Simulation summary

Crystal  Space group  System  Functional  Remark  Result  experimental value
CuTl5  P4/mmm  -  BEEF-vdW  -  formation energy per atom 0.1 eV atom⁻¹  -
mercuric telluride  P63/mmc  under 2 GPa pressure  PBEsol  -  ρ 8.523 g/cm³; relative volume variation -4.891 %  HgTe (F-43m) at ambient pressure: density = 8.1 g/cm³
Mn4AgC2As  P-6m2  -  HSE06  doubtful; without LO-TO splitting  highest optical phonon frequency at Γ 473 cm⁻¹  -
HfGe2  P6/mmm  -  HSE06  doubtful: it includes the strain energy of another functional's geometry  formation energy per atom 0.1 eV atom⁻¹  -
Sr2IrBiO6  P-1  -  r²SCAN  not the ground state; doubtful  computed Eg 0.0 eV  -
C2Cl3N  P21/c  at 1.5 GPa  rVV10  -  electron effective mass m* 1.18 mₑ  -
Mn2GeSe4  I-42m  uniaxial strain ∥ [001]: -1.6%  HSE06  -  computed lowest direct bandgap 2.421 eV; maximum local spin moment 4.339 μB  -
MnFe5GeGa  Amm2  uniaxial strain ∥ [010]: +1%  PBEsol  -  longest Fe–X distance (X = first-shell neighbor) 2.660 Å; average transverse strain -0.324 %  -
Ni2Ag2In5Bi  P3m1  -  HSE12s+SOC  -  DOS near EF (about ±0.2 eV) 0.361 states/eV per atom  -
InAl2  I4/mmm  -  MACE-MPA-0 (machine-learned potential)  without LO-TO splitting  highest optical phonon frequency at Γ 225 cm⁻¹  -
Mn2Ni2PdCu  I4/mmm  I4/mmm order with 67% unlike pairs  PBEsol  -  computed Eg 0.0 eV  -
Ni2AuCuIn8  P422  -  HSE12+SOC  -  computed Eg 0.0 eV  -
Ag2Ni  P-3m1  -  RPA@PBEsol  doubtful: it includes the strain energy of another functional's geometry  formation energy per atom 0.2 eV atom⁻¹  -
magnesium orthogermanate  Fd-3m  in the unit cell of Mg2SiO4  PBEsol  -  lowest zone-center optical phonon frequency (negative if imaginary) 214.5 cm⁻¹; relative permittivity εr (electronic contribution, averaged over directions) 3.298; zero-frequency electronic refractive index (directional average) 1.816; birefringence (ne − no) 0.000  unstrained Mg2GeO4 (spinel, Fd-3m): refractive index = 1.768 (at 589 nm)
Rb2BaZn2S4  C2/m  -  revM11  -  computed Eg 7.5 eV  -
Ni2AuAgIn2  Amm2  -  BEEF-vdW  doubtful: it includes the strain energy of another functional's geometry  formation energy per atom 0.0 eV atom⁻¹  -
La5As4P  I4/mmm  -  PET-OMat-S (machine-learned potential)  -  lowest zone-center optical phonon frequency (negative if imaginary) 42.70 cm⁻¹  -
TiV2W  Immm  -3% biaxial strain in the (100) plane  HSE06  -  average volume per atom 14 Å³ per atom  -
CaAg6Pb2  P4/mmm  -  r²SCAN  -  computed Eg 0.0 eV  -
NaLaTl2I6  R3  -  PET-OMat-S (machine-learned potential)  without LO-TO splitting  highest optical phonon frequency at Γ 125 cm⁻¹  -
MnAu8Cu2  C2/m  under biaxial strain of +1.5% in the (100) plane  WC  -  magnetization M 0.4 μ_B/atom  -
MgY2SnO6  P-6m2  -  PBEsol  -  electron effective mass m* 0.56 mₑ  -
LaSmRh4Si4  Cmmm  -  PBEsol  -  lattice constant a 5.759 Å; length of lattice vector b 10.16 Å; lattice parameter c 5.758 Å; ρ 8.018 g/cm³; average distance from each atom to its closest neighbor 2.542 Å; shortest Rh–neighbor distance in the first coordination shell 2.389 Å  -
Nb2MoRu  P4/mmm  -  r²SCAN  -  C33 432.4 GPa; C44 78.97 GPa; Poisson's ratio νH in the Hill approximation 0.318; vL (polycrystal) 6.157 km/s; polycrystalline shear wave velocity 3.181 km/s; Debye characteristic temperature from elastic data 418.6 K  -